Computed values

compound	symmetry	theory	result
Ba2YFeO6	No. 225	r2SCAN+U	largest local spin moment inside an integration sphere 2.74 μ_B
Y3Ge2	No. 127	DFT (r2SCAN)	saturation magnetisation μ_0M_s 0.062 T; spin polarization at EF -2 %
Hf4AgN2	No. 63	DFT (r2SCAN)	avg. Bader charge (Hf) 1.48 e; avg. Bader charge (Ag) -1.87 e; avg. Bader charge (N) -2.02 e
Sc8RhSn2	Immm	DFT (r2SCAN)	modulus of rigidity (G) 39.8 GPa; Young modulus 101 GPa; Poisson's coefficient ν 0.27; density 4.74 g/cm^3; incompressibility K 73.1 GPa; universal anisotropy index A^U 0.08
Ta4Cu2N	No. 227	DFT (r2SCAN)	interband ε2 at 3 eV 16; interband ε2 at 5 eV 9.7
Li3YPu2Te6	No. 12	r2SCAN+rVV10	formation energy per atom -1.39 eV/atom
Y2GeSi	No. 11	DFT (r2SCAN)	λ at the reflectance dip 570 nm; reflectance at the local minimum of the reflection spectrum 40 %
V3CrB4	No. 25	DFT (r2SCAN)	average QTAIM atomic volume of V 8.7 Å3; average QTAIM atomic volume of Cr 9.3 Å3; average QTAIM atomic volume of B 8.7 Å3